DFT results

Task: estimate the DFT (r2SCAN) result for an In atom (neighbours O at 2.04, 2.12, 2.16, 2.19 and 2.20 Å; nearest metal Zn at 3.03 Å; 3.57 Å from the defect) at an O vacancy holding two H (charge +1; as two H on metals; the missing O was bonded to 2 In and 2 Zn; nearest metals Zn at 1.9 Å, In at 2.1 Å, In at 2.3 Å, Zn at 3.0 Å and Zn at 3.4 Å) in amorphous In-Zn mixed oxide with a molar In-to-Zn ratio of 1:2 (remark: a learned potential made the glass; this method's Ga and In couplings were 30 to 70% too small in two measured radicals; the isotropic part lacks core polarization; this form is never the stable one in HSE06).
Answer: isotropic hyperfine parameter a for In-115 -36.3 MHz, smallest-magnitude eigenvalue of the In-115 hyperfine matrix -35.8 MHz, intermediate-magnitude principal value of the ¹¹⁵In hyperfine tensor -36.4 MHz and principal value of A(¹¹⁵In) with the largest magnitude -36.7 MHz

Task: estimate the DFT (r2SCAN) result for an In atom (neighbours O at 2.04, 2.07, 2.07 and 2.08 Å; nearest metal Ga at 3.34 Å; 4.24 Å from the defect) at an O vacancy holding one H (charge 0; as H on metal; the missing O was bonded to 3 In; nearest metals In at 2.0 Å, In at 2.3 Å, In at 2.5 Å, In at 3.0 Å and In at 3.5 Å) in non-crystalline In–Ga–Zn oxide with [In]:[Ga]:[Zn] = 3:2:1 (remark: not checked against measurements; a learned potential made the glass; it may ionize in a larger cell; this method's Ga and In couplings were 30 to 70% too small in two measured radicals; the isotropic part lacks core polarization; this form is never the stable one in HSE06).
Answer: isotropic hyperfine parameter a for In-115 84.5 MHz, smallest-magnitude eigenvalue of the In-115 hyperfine matrix 84.0 MHz, intermediate-magnitude principal value of the ¹¹⁵In hyperfine tensor 84.3 MHz and principal value of A(¹¹⁵In) with the largest magnitude 85.2 MHz

Q: What does HSE06 on r2SCAN geometries give for an In atom (neighbours O at 2.07, 2.11, 2.21, 2.23 and 2.28 Å; nearest metal Ga at 2.98 Å; 3.61 Å from the defect) at an O vacancy holding one H (charge 0; as H on metal; the missing O was bonded to 1 In and 2 Ga; nearest metals Ga at 1.9 Å, In at 2.6 Å, Ga at 2.7 Å, In at 3.0 Å and In at 3.6 Å) in non-crystalline In–Ga–Zn oxide with [In]:[Ga]:[Zn] = 1:2:1 (remark: not checked against measurements; a learned potential made the glass; this method's Ga and In couplings were 30 to 70% too small in two measured radicals; the isotropic part lacks core polarization; this form is never the stable one in HSE06)?
A: The isotropic hyperfine parameter a for In-115 is 39.1 MHz, the smallest-magnitude eigenvalue of the In-115 hyperfine matrix is 36.5 MHz, the intermediate-magnitude principal value of the ¹¹⁵In hyperfine tensor is 37.6 MHz and the principal value of A(¹¹⁵In) with the largest magnitude is 43.1 MHz.

Task: estimate the HSE06 on r2SCAN geometries result for an In atom (neighbours O at 2.07, 2.09, 2.12, 2.17 and 2.28 Å; nearest metal Zn at 3.08 Å; 7.76 Å from the defect) at an O vacancy (charge +1; the missing O was bonded to 2 In, 1 Ga and 1 Zn; nearest metals Ga at 1.9 Å, Zn at 2.4 Å, In at 2.7 Å, In at 2.8 Å and Zn at 3.4 Å) in low-density amorphous InGaZnO<sub>4</sub> (4.75 g/cm³) (remark: not checked against measurements; a learned potential made the glass; this method's Ga and In couplings were 30 to 70% too small in two measured radicals; the isotropic part lacks core polarization; this form is never the stable one in HSE06).
Answer: isotropic hyperfine parameter a for In-115 59.5 MHz, smallest-magnitude eigenvalue of the In-115 hyperfine matrix 58.7 MHz, intermediate-magnitude principal value of the ¹¹⁵In hyperfine tensor 58.9 MHz and principal value of A(¹¹⁵In) with the largest magnitude 61.0 MHz

Q: What does DFT (r2SCAN) give for an In atom (neighbours O at 2.09, 2.10, 2.11, 2.13, 2.23 and 2.31 Å; nearest metal Ga at 2.99 Å; 2.71 Å from the defect) at interstitial H (charge 0; as H on metal; nearest metals Ga at 1.9 Å, Ga at 2.5 Å, In at 2.7 Å, Ga at 2.7 Å and In at 2.7 Å) in amorphous In-Ga mixed oxide with a molar In-to-Ga ratio of 1:1 (remark: a learned potential made the glass; this method's Ga and In couplings were 30 to 70% too small in two measured radicals; the isotropic part lacks core polarization; this form is never the stable one in HSE06)?
A: The isotropic hyperfine parameter a for In-115 is -60.5 MHz, the smallest-magnitude eigenvalue of the In-115 hyperfine matrix is -58.9 MHz, the intermediate-magnitude principal value of the ¹¹⁵In hyperfine tensor is -59.4 MHz and the principal value of A(¹¹⁵In) with the largest magnitude is -63.2 MHz.

Q: What does DFT (r2SCAN) give for an In atom (neighbours O at 2.10, 2.11, 2.12, 2.20, 2.30 and 2.39 Å; nearest metal In at 3.15 Å; 5.21 Å from the defect) at an O vacancy (charge +1; the missing O was bonded to 3 In; nearest metals In at 1.7 Å, In at 2.1 Å, In at 2.7 Å, In at 3.0 Å and In at 3.5 Å) in non-crystalline In–Ga–Zn oxide with [In]:[Ga]:[Zn] = 10:1:1 (remark: not checked against measurements; a learned potential made the glass; the structure isn't a minimum in HSE06; this method's Ga and In couplings were 30 to 70% too small in two measured radicals; the isotropic part lacks core polarization; this form is never the stable one in HSE06)?
A: The isotropic hyperfine parameter a for In-115 is 65.0 MHz, the smallest-magnitude eigenvalue of the In-115 hyperfine matrix is 62.3 MHz, the intermediate-magnitude principal value of the ¹¹⁵In hyperfine tensor is 63.0 MHz and the principal value of A(¹¹⁵In) with the largest magnitude is 69.7 MHz.

Task: estimate the LAK on r2SCAN geometries result for an In atom (neighbours O at 2.07, 2.09, 2.15, 2.25, 2.40 and 2.47 Å; nearest metal Zn at 3.03 Å; 4.48 Å from the defect) at an O vacancy (charge +1; the missing O was bonded to 3 In and 1 Zn; nearest metals In at 1.4 Å, In at 2.5 Å, In at 2.6 Å, Zn at 2.6 Å and Zn at 3.6 Å) in non-crystalline In–Ga–Zn oxide with [In]:[Ga]:[Zn] = 2:1:1 (remark: not checked against measurements; a learned potential made the glass; it may ionize in a larger cell; the isotropic part lacks core polarization; this form is never the stable one in HSE06).
Answer: isotropic hyperfine parameter a for In-115 151 MHz, smallest-magnitude eigenvalue of the In-115 hyperfine matrix 147 MHz, intermediate-magnitude principal value of the ¹¹⁵In hyperfine tensor 147 MHz and principal value of A(¹¹⁵In) with the largest magnitude 159 MHz

Q: What does LAK on r2SCAN geometries give for an In atom (neighbours O at 2.09, 2.17, 2.17, 2.19 and 2.26 Å; nearest metal Ga at 3.04 Å; 2.43 Å from the defect) at an O vacancy (charge +1; the missing O was bonded to 2 In and 1 Ga; nearest metals Ga at 1.9 Å, In at 2.1 Å, In at 2.4 Å, Ga at 3.0 Å and Ga at 3.4 Å) in amorphous In-Ga mixed oxide with a molar In-to-Ga ratio of 1:2 (remark: not checked against measurements; a learned potential made the glass; the isotropic part lacks core polarization; this form is never the stable one in HSE06)?
A: The isotropic hyperfine parameter a for In-115 is 29.3 MHz, the smallest-magnitude eigenvalue of the In-115 hyperfine matrix is 27.0 MHz, the intermediate-magnitude principal value of the ¹¹⁵In hyperfine tensor is 28.7 MHz and the principal value of A(¹¹⁵In) with the largest magnitude is 32.0 MHz.

Task: estimate the HSE06 on r2SCAN geometries result for an In atom (neighbours O at 2.13, 2.18, 2.19, 2.20 and 2.60 Å; nearest metal Zn at 3.06 Å; 2.04 Å from the defect) with the most spin in its sphere at an O vacancy holding one H (charge 0; as H on metal; the missing O was bonded to 2 In, 1 Ga and 1 Zn; nearest metals In at 2.0 Å, In at 2.0 Å, In at 2.6 Å, In at 3.3 Å and Ga at 3.5 Å) in non-crystalline In–Ga–Zn oxide with [In]:[Ga]:[Zn] = 5:1:3 (remark: not checked against measurements; a learned potential made the glass; the structure isn't a minimum in HSE06; it may ionize in a larger cell; this method's Ga and In couplings were 30 to 70% too small in two measured radicals; the isotropic part lacks core polarization; this form is never the stable one in HSE06).
Answer: isotropic hyperfine parameter a for In-115 3136 MHz, smallest-magnitude eigenvalue of the In-115 hyperfine matrix 3082 MHz, intermediate-magnitude principal value of the ¹¹⁵In hyperfine tensor 3085 MHz and principal value of A(¹¹⁵In) with the largest magnitude 3242 MHz

Q: What does DFT (r2SCAN) give for an In atom (neighbours O at 2.16, 2.18, 2.20, 2.24, 2.30 and 2.32 Å; nearest metal Ga at 3.12 Å; 2.5 Å from the defect) at an O vacancy (charge +1; the missing O was bonded to 3 In; nearest metals In at 2.0 Å, In at 2.1 Å, In at 2.5 Å, Zn at 3.4 Å and Ga at 3.5 Å) in non-crystalline In–Ga–Zn oxide with [In]:[Ga]:[Zn] = 2:3:1 (remark: not checked against measurements; a learned potential made the glass; this method's Ga and In couplings were 30 to 70% too small in two measured radicals; the isotropic part lacks core polarization; this form is never the stable one in HSE06)?
A: The isotropic hyperfine parameter a for In-115 is 101 MHz, the smallest-magnitude eigenvalue of the In-115 hyperfine matrix is 98.0 MHz, the intermediate-magnitude principal value of the ¹¹⁵In hyperfine tensor is 98.0 MHz and the principal value of A(¹¹⁵In) with the largest magnitude is 107 MHz.

Q: What does LAK on r2SCAN geometries give for an In atom (neighbours O at 2.05, 2.13, 2.14 and 2.17 Å; H at 1.85 and 2.41 Å; nearest metal Zn at 3.17 Å; 1.85 Å from the defect) at an O vacancy holding two H (charge +1; as two H on metals; the missing O was bonded to 3 In and 1 Zn; nearest metals In at 2.2 Å, In at 2.2 Å, In at 2.5 Å, Zn at 2.6 Å and In at 3.3 Å) in amorphous In-Zn mixed oxide with a molar In-to-Zn ratio of 2:1 (remark: a learned potential made the glass; the structure isn't a minimum in HSE06; the isotropic part lacks core polarization; this form is never the stable one in HSE06)?
A: The isotropic hyperfine parameter a for In-115 is -95.0 MHz, the smallest-magnitude eigenvalue of the In-115 hyperfine matrix is -91.0 MHz, the intermediate-magnitude principal value of the ¹¹⁵In hyperfine tensor is -97.0 MHz and the principal value of A(¹¹⁵In) with the largest magnitude is -98.0 MHz.